Simulation summary

With DFT-PBEsol, we obtain for NiPtTl$_4$H$_4$ (P4/mmm) a volumetric mass density of 11.31 g/cm3, a mean NN distance of 1.959 Å, an a-axis length of 3.545 Å, a c-axis length of 12.56 Å and a mean first-shell distance ⟨R⟩ for the Tl site of 2.792 Å.